Simulation summary

Crystal  Case  Functional  Remark  min d(Ir–Ir) (adsorbate–substrate) [Å]  Minimum C-Ir distance between adsorbate C and surface Ir [Å]  Minimum H-Ir distance between adsorbate H and surface Ir [Å]  Largest adsorption-induced change in Ir-C bond length [Å]  Largest adsorption-induced change in C-H bond length [Å]  Largest adsorption-induced change in C-C bond length [Å]
(1,3-cyclohexadiene)(methylcyclopentadienyl)iridium adsorbed on bare Ir(111)  intact molecule, surface coverage 0.98 nm^-2  r²SCAN+rVV10  partly dissociated, with a bond stretched by over 18%  2.65  2.10  1.85  1.199  0.096  0.069